Simulation summary

Compound; Theory; Energy relative to the starting structure [eV]
Si: silicon with 1 B, 1 P and 1 H added, and 1 Si removed, in charge state +1, structure 575b39; PBEsol; -1.13
SiO2: α-quartz with 1 F, 2 Ge and 2 O added, and 2 Si removed, in charge state −1, structure 1c4a4f; PBEsol; -2.59
defective m-HfO2 (Δn_Si = +1, Δn_Hf = −1, Δn_O = −2, q = +2, config. 496616); PBEsol; 0.34
Al2O3: the α-Al2O3(0001) surface with 2 F and 2 H added, structure a932b6; PBEsol; 2.72
SiC: 4H-SiC with 3 C, 1 P and 1 H added, and 1 Si removed, in charge state +1, structure 12444f; PBEsol; 0.96
GaN: GaN with 2 N and 2 H added, in charge state +2, structure 2cc957; PBEsol; -0.46